C15 V2Ta / PBEsol+DMFT / largest local d moment surviving at long times in the paramagnet 0.215 μB / instantaneous d-shell moment (maximum over sites) 1.868 μB / m*/m_band 1.165
TaRh2Al (space group P4/mmm), on the lattice of WRh2Al / PBEsol+DMFT / largest local d moment surviving at long times in the paramagnet 0.007 μB / instantaneous d-shell moment (maximum over sites) 1.180 μB / m*/m_band 1.038
C49 TiSi2 (space group Cmcm) / PBEsol+DMFT / largest local d moment surviving at long times in the paramagnet 0.051 μB / instantaneous d-shell moment (maximum over sites) 1.634 μB / m*/m_band 1.100
hexagonal NiLi5 (space group P-62m, no. 189), fixed Li5Pd cell / PBEsol+DMFT / largest local d moment surviving at long times in the paramagnet 0.140 μB / instantaneous d-shell moment (maximum over sites) 0.910 μB / m*/m_band 1.262
trigonal VTi2C3 (space group P-3m1, no. 164) / PBEsol+DMFT / largest local d moment surviving at long times in the paramagnet 0.134 μB / instantaneous d-shell moment (maximum over sites) 1.714 μB / m*/m_band 1.127
tetragonal GaRu2W (space group P4/mmm, no. 123) / PBEsol+DMFT / largest local d moment surviving at long times in the paramagnet 0.065 μB / instantaneous d-shell moment (maximum over sites) 1.488 μB / m*/m_band 1.086
rhombohedral PtCoF6 (space group R-3, no. 148), ε_biax = -1.6% in the (10-10) plane / PBEsol+DMFT / largest local d moment surviving at long times in the paramagnet 2.915 μB / instantaneous d-shell moment (maximum over sites) 2.932 μB
tetragonal CoRuNb2 (space group P4/mmm, no. 123) / PBEsol+DMFT / largest local d moment surviving at long times in the paramagnet 0.438 μB / instantaneous d-shell moment (maximum over sites) 1.737 μB / m*/m_band 1.371
Nb3SeS8 (space group C2/m) / PBEsol+DMFT / largest local d moment surviving at long times in the paramagnet 0.298 μB / instantaneous d-shell moment (maximum over sites) 1.692 μB / m*/m_band 1.200
Mg2V2IBr7 (space group Cm) / PBEsol+DMFT (remark: not the ground state) / largest local d moment surviving at long times in the paramagnet 2.994 μB / instantaneous d-shell moment (maximum over sites) 3.078 μB
cubic SnV3N (space group Pm-3m, no. 221) / PBEsol+DMFT / largest local d moment surviving at long times in the paramagnet 0.440 μB / instantaneous d-shell moment (maximum over sites) 1.930 μB / m*/m_band 1.507
monoclinic NbF4 (space group P2_1/c, no. 14), fixed VF4 cell / PBEsol+DMFT / largest local d moment surviving at long times in the paramagnet 0.948 μB / instantaneous d-shell moment (maximum over sites) 1.372 μB
inverse Heusler CoMn2Si / PBEsol+DMFT / largest local d moment surviving at long times in the paramagnet 2.766 μB / instantaneous d-shell moment (maximum over sites) 3.096 μB
tetragonal NiPt2Co (space group P4/mmm, no. 123) / PBEsol+DMFT / largest local d moment surviving at long times in the paramagnet 1.595 μB / instantaneous d-shell moment (maximum over sites) 1.917 μB / m*/m_band 3.089
monoclinic MnAgO2 (space group C2/m, no. 12) / PBEsol+DMFT (remark: not the ground state) / largest local d moment surviving at long times in the paramagnet 3.897 μB / instantaneous d-shell moment (maximum over sites) 3.974 μB
trigonal GaTaTiC (space group P-3m1, no. 164), fixed HfTaGaC cell / PBEsol+DMFT / largest local d moment surviving at long times in the paramagnet 0.042 μB / instantaneous d-shell moment (maximum over sites) 1.558 μB / m*/m_band 1.048
rhombohedral TiVCN (space group R-3m, no. 166) / PBEsol+DMFT / largest local d moment surviving at long times in the paramagnet 0.223 μB / instantaneous d-shell moment (maximum over sites) 1.752 μB / m*/m_band 1.263
tetragonal Pb2Fe (space group I4/mcm, no. 140) / PBEsol+DMFT / largest local d moment surviving at long times in the paramagnet 2.141 μB / instantaneous d-shell moment (maximum over sites) 2.495 μB
Ni3In (space group Pm-3m), +1% uniaxial strain along [110] / PBEsol+DMFT / largest local d moment surviving at long times in the paramagnet 0.207 μB / instantaneous d-shell moment (maximum over sites) 1.002 μB / m*/m_band 1.910
B20 NiSi (space group P213) / PBEsol+DMFT / largest local d moment surviving at long times in the paramagnet 0.000 μB / instantaneous d-shell moment (maximum over sites) 0.963 μB / m*/m_band 1.117
hexagonal VB2 / PBEsol+DMFT / largest local d moment surviving at long times in the paramagnet 0.128 μB / instantaneous d-shell moment (maximum over sites) 1.762 μB / m*/m_band 1.184
tetragonal Ru2LaB2 (space group I4/mmm, no. 139) / PBEsol+DMFT / largest local d moment surviving at long times in the paramagnet 0.073 μB / instantaneous d-shell moment (maximum over sites) 1.485 μB / m*/m_band 1.071
trigonal RuZrI6 (space group P31m, no. 157) / PBEsol+DMFT / largest local d moment surviving at long times in the paramagnet 0.000 μB / instantaneous d-shell moment (maximum over sites) 1.236 μB
SmNi2P2 (space group Fmmm) / PBEsol+DMFT / largest local d moment surviving at long times in the paramagnet 0.019 μB / instantaneous d-shell moment (maximum over sites) 0.971 μB / m*/m_band 1.152